Calculated properties

| Crystal | Space group | Functional | Result |
|---|---|---|---|
| Cl6InLiV | P-31c | r²SCAN+U | electron DOS mass m_de 1.1 m₀; 300 K effective density of conduction-band states N_C 2.9e+19 cm⁻³; CB1–CB2 separation within the CBM spin channel 0.13 eV; effective mass of holes 13 m₀; density of states effective mass of holes 10 m₀; effective valence band density of states (300 K) 8.3e+20 cm⁻³ |
| nickel antimonate (NiSb2O6) | P321 | r²SCAN+U | magnitude of m_s(Ni) with SOC 1.69 μB; spin contribution to the total magnetic moment with SOC 0.67 μB per formula unit |
| AcS4TiTl | P21/m | r²SCAN+rVV10 | average volume per atom 27.5 Å3/atom |
| GeNpO5Rb | C2/c | DFT-r2SCAN | E_hull 65 meV/atom; cohesive energy 5.41 eV per atom; D_calc 6.05 g/cm³; DFT+SOC formation energy -2.532 eV per atom |
| ullmannite-type NiSbSe | - | DFT-r2SCAN | Im ε_inter at ħω = 3 eV 22; Im ε_inter at ħω = 5 eV 9.0 |
| CaNaO4V | Cmcm | r²SCAN shifted to the HSE06 gap | refractive index n along [100] at λ = 589 nm 1.85; RI at 589 nm (along b) 1.90; refractive index for 589 nm light polarised parallel to the c-axis 1.89 |
| Cs3RbCr2O8 | P-3m1 | r²SCAN shifted to the HSE06 gap | direct-transition absorption onset at α = 1 × 10⁴ cm⁻¹ 4.61 eV; calculated offset of the absorption onset above the band gap 0.05 eV; direct-transition absorption onset at α = 10 × 10⁴ cm⁻¹ 4.70 eV; linear absorption coefficient (direct transitions, 589 nm) 0.00 per μm; limiting efficiency of a 0.5-micrometre-thick solar cell based on the direct absorption spectrum 0.0 % |
| CsH4I2N | I41/amd | r²SCAN with spin–orbit coupling | spin splitting ΔE_VB 0.00 meV; α (VB spin splitting) 0.00 eV Å; SOC-induced conduction-band spin splitting 0.00 meV; conduction-band spin-splitting constant α 0.00 eV Å |